m-HfO2, tungsten interstitial defect (W_i), N↑ − N↓ equivalent to 1 μB at q = -1 and 0 μB at q = -2 by r2SCAN meta-GGA (remark: the host also self-traps holes; such energies were too low in their lab check) → vertical emission energy for radiative hole capture at charge state -2 3.56 eV
beta-Si3N4, hydrogen-vacancy pair (H_i–Vac_N), N site with Si coordination number 3 and average bond distance 1.73 Å, supercell moment 0 μB for charge +2, 1 μB for charge +1 by DD-r²SCAN (remark: one charge is never the lowest (negative U); such values missed their lab check) → Eem for electron capture at q = +2 (vertical, if radiative) 2.93 eV, vertical optical ionization energy, electron to the conduction band, initial charge state +1 5.75 eV, vertical emission energy for radiative hole capture at charge state +1 1.20 eV, E_abs for hole photoemission to the valence band from q = +2 (vertical) 4.02 eV